First-principles data

W (bcc) sigma-5 (210)[001] symmetric tilt boundary containing Cl, one impurity atom per 0.90 nm² by DFT-r2SCAN (remark: not checked against measurements; the fracture surfaces are metastable) → free-surface segregation energy from a substitutional site in bulk W (negative if bound) (solute at its most stable site on either fracture surface) -8.07 eV